First-principles data

[r2SCAN] 4H-SiC [P63mc], B on Si's site next to a vacancy of C, on the hexagonal site of C and the quasi-cubic site of Si, net spin 1 μB at charge 0 and 0 μB at charge -1: mass-weighted displacement ΔQ between the charge states (0/-1) = 1.72 amu^½ Å, largest displacement of an atom between the charge states (0/-1) = 0.23 Å
[rev-vdW-DF2] adsorbed BH₂OH on Mo(111) (remark: this method missed its lab check): adsorption energy (negative if bound) = -1.91 eV, formation energy (against BH3(g), H2O(g) and H2(g)) = -3.35 eV
[a collision-limit estimate on PBE0-D3(BJ) with Lindemann falloff] gas-phase reaction Al(CH3CH(CH2)CH3)2(CH3) → Al(CH3CH(CH2)CH3)(CH3) + CH3CH(CH2)CH3 (remark: not checked against measurements): log10 of an upper bound on the rate constant in s⁻¹ (300 °C, in 100 Pa of N2) = -8.0
[r²SCAN+rVV10] clean NiSi(010) slab (Miller indices referred to the Pnma cell with b shortest), Si atom (in H7NSi3; bonded to 2 H and N, and to Ni of the surface) of reacted trisilylamine (split into H7NSi3 (on Ni and Si), H (on Si) and H (on Ni)), areal coverage of 0.89 per square nanometer (remark: the thin slab distorts; the surface is metastable, as it has a lower form; other products may be lower): bond length Si-H = 1.49 Å, bond length Si-N = 1.88 Å, bond length Si-Ni (to the surface) = 2.23 Å, height above the adsorbate-free surface's top heavy atom = 2.1 Å
[r²SCAN+rVV10] otherwise H-covered Si(111), band of the Si-P stretch of PH2 bonded to Si (mixed with the motion of the slab's own bonds; one mode per cell) at the reacting site after the step PH3(g) → PH2* + H* (at two neighbouring top atoms (bare Si and bare Si)), 1.2 nm² cell (remark: not checked against measurements; this method's intensities are noisy on Si and Ge, and weak ones by twofold or more; the product may have lower forms): infrared intensity (per cell, field normal to the surface) = 1.8 km/mol
[TASK on r²SCAN+rVV10 geometries] WS₂ (2H polytype, P63/mmc) containing 3.7×10²⁰ As atoms per cm³ on 1% of its S lattice sites, neutral dopants periodically arranged in the layered bulk, cell fixed to the undoped r2SCAN+rVV10 one, spin-orbit interaction omitted (remark: not checked against measurements): energy of the conduction valley at 0.25 of the way from K to H relative to the band edge (undoped host) = 0.022 eV, change on doping in the energy of the conduction valley at 0.25 of the way from K to H relative to the band edge = 0.009 eV
[ωB97X-D3(BJ)] gaseous Y(NH2)⁺, doublet, cation of: amidoyttrium: Hirshfeld charge on the Y atom = 1.12 e, Hirshfeld charge on the amido ligand = -0.12 e, Hirshfeld spin population on the Y atom = 0.97, Hirshfeld spin population on the amido ligand = 0.03
[a collision-limit estimate on CCSD(T)//PBE0-D3(BJ) with Lindemann falloff] gas-phase reaction Ir(C2H4)2Cp → Ir(C2H4)Cp + C2H4 (remark: not checked against measurements): log10 of an upper bound on the rate constant in s⁻¹ (300 °C, in 100 Pa of N2) = -0.1
[HSE06] wurtzite AlN [P6₃mc, no. 186], Sn dopant on an Al site, spin-polarized, total moment 1 μB at charge state 0 and 0 μB at charge state -1 (remark: one charge is never the lowest (negative U)): transition level above valence band (0/-1) = 4.33 eV, transition level below conduction band (0/-1) = 1.26 eV
[rev-vdW-DF2] solid In(C7H14NOS)3 (C7H14NOS has SMILES CC(C)N(C(=O)[S-])C(C)C), molecular crystal, space group P1̄, Z = 2 in the primitive cell (remark: this method missed its lab check on differences between like compounds): change in zero-point energy on sublimation = -4.0 kJ/mol
[ωB97M-V/SMD//B3LYP-D4 with no outer waters and a literature proton hydration energy] reaction [Zn(SO₄)(H₂O)₅](aq) ⇌ [Zn(SO₄)(OH)(H₂O)₄]⁻(aq) + H⁺(aq), ligand, in any protonation state: sulfate (remark: this method missed its lab check; the method's mean absolute error on like measurements is 4.1 log units): pKa at 25 °C = 10.2, standard Gibbs energy of reaction at 25 °C = 58.1 kJ/mol
[r²SCAN+rVV10] In- and Nb-codoped o-ZrO₂ (Pca2₁), In at 3.12% and Nb at 3.12% of the cation sublattice, σ = 0, one Zr₃₀InNbO₆₄ SQS supercell, coherent polarization reversal with polar/spacer layer exchange (remark: this method missed its lab check; another path to the same state is lower; real films switch at far lower fields): intrinsic coercive field from the path's steepest slope (forward) = 15.0 MV/cm, intrinsic coercive field from the path's steepest slope (backward) = 14.8 MV/cm
[PBEsol on r²SCAN geometries] monolayer of MoS2, one impact of a neutral 75 eV Ar atom, incident along the normal, aimed at a point 0.1 Å from the middle of the widest gap between the top atoms, on a line that passes 1.73 Å from S at the top and 1.87 Å from S at the top, slab at 0 K, at the moment of the greatest force on the projectile (remark: not checked against measurements; one trajectory, not a mean): potential energy (relative to the slab at rest and the projectile far away) = 11.90 eV
[ωB97M-V//ωB97X-D3(BJ)] gaseous W(CO)4(NCMe)⁺, cation of: (acetonitrile)tetracarbonyltungsten: ground-state spin multiplicity = 2
[r²SCAN+rVV10] β-Si₃N₄(0001) surface bearing 6.0 OH and 6.0 NH per nm², with adsorbed B₂H₆, associative (non-dissociative) adsorption at 0.67 nm⁻² (remark: the surface is metastable, as it has a lower form): net Bader charge on the adsorbate = 0.02 e, vacuum level shift on adsorption = -0.09 eV
[r²SCAN-D4/SMD//B3LYP-D4 with no outer waters] aqueous conversion of [Sc(C3H2O4)(H2O)4]⁺ (octahedral, singlet, ligand bound by 2 carboxyl O) to [Sc(C3H2O4)(H2O)6]⁺ (square antiprismatic, singlet, ligand bound by 2 carboxyl O), balanced by liquid water; ligand, in any protonation state: malonate (remark: not checked against measurements): standard Gibbs energy change at 25 °C = 19.6 kJ/mol
[ωB97X-D3(BJ)] TS for the homogeneous vapor-phase exchange of ligands that converts SiF₄ and Al(CH₃)₂Cl into SiClF₃ and Al(CH₃)₂F, singlet pathway, elementary step 2 of 2: Si-F distance (bond that the reaction breaks) = 2.37 Å, Si-F Mayer bond order (bond that the reaction breaks) = 0.19, Al-Cl distance (bond that the reaction breaks) = 2.55 Å, Al-Cl Mayer bond order (bond that the reaction breaks) = 0.30, Si-Cl distance (bond that the reaction forms) = 2.07 Å, Si-Cl Mayer bond order (bond that the reaction forms) = 1.03
[TASK on r²SCAN geometries] Si (Fd-3m) doped with 1.85 at.% substitutional Sb (9.2×10²⁰ cm⁻³), neutral dopants arranged periodically, fixed undoped r2SCAN cell, without spin-orbit interaction (remark: not checked against measurements): shift of the valence band edge on doping (aligned at the host's cores) = -0.050 eV, spectral weight kept by the valence band edge = 99 %, share of the valence band edge on Sb = 3.9 %, shift of the conduction band edge on doping (aligned at the host's cores) = -0.083 eV, spectral weight kept by the conduction band edge = 98 %, share of the conduction band edge on Sb = 4.9 %
[harmonic transition-state theory on RPBE//rev-vdW-DF2] Ru(CH₂CHCCH₂)_ads → Ru_ads + CH₂CHCCH₂_ads on ruthenium (101̄5): log10 of the forward rate constant in s⁻¹ (200 °C) = 3.5, log10 of the forward rate constant in s⁻¹ (300 °C) = 5.2, log10 of the forward rate constant in s⁻¹ (400 °C) = 6.4, log10 of the backward rate constant in s⁻¹ (300 °C, per site at unit coverages) = 5.9
[LDA] Hf₀.₅Zr₀.₅O₂ (polar orthorhombic, Pca2_1) co-doped with Y on 6.25% and Ti on 3.12% of cation sites, with charge-compensating vacancies on 1.56% of the O sublattice, σ = 0, Zr₁₅Hf₁₄Y₂TiO₆₃ SQS (one configuration), monodomain, direction 1 = longest axis, direction 3 = +P defined from the fluorite structure (remark: not checked against measurements): piezoelectric constant e33 = -1.32 C/m², piezoelectric constant e31 = -0.85 C/m², piezoelectric constant e32 = -1.30 C/m², piezoelectric constant e15 = -0.06 C/m², piezoelectric constant e24 = 0.80 C/m²
[r²SCAN on r²SCAN+rVV10 geometries] amorphous SiOCN with 11% H (modelled as Si40O40N18C10H14), reaction Si-N + HCl → Si-Cl + H-N of one molecule with one Si-N bond, at one 1.69 Å bond picked for a low transition state, with the attacked Si bonded to 2 O and 2 N, and the leaving N to 1 H and 2 Si at angles of 117° and 135° to the bond (remark: the same calculation in r2SCAN+rVV10 missed its lab check on reaction energies; the glass is a bond-switching model; the attacked bond doesn't fully break): reaction energy (from the free gas and the empty glass, negative if favourable) = -0.22 eV
[r²SCAN+rVV10//rev-vdW-DF2] CHCOH(a) → COH(a) + CH(a) on the nickel (111) surface (remark: the same calculation in rev-vdW-DF2 missed its lab check): activation barrier from the adsorbed reactant = 1.05 eV, energy of the transition state relative to the gas-phase reactant = -2.40 eV
[optB88-vdW//rev-vdW-DF2] adsorbed CHNHC on Ir(111) (remark: the same calculation in rev-vdW-DF2 missed its lab check): formation energy (against CH4(g), NH3(g) and H2(g)) = 2.75 eV
[scalar-relativistic r²SCAN] isolated system of one neutral lithium atom and one neutral strontium atom, lowest state identified, atoms colliding head-on, vs. initial relative kinetic energy (remark: not checked against measurements): distance of closest approach (at 1000 eV) = 0.3024 Å, distance of closest approach (at 3000 eV) = 0.1744 Å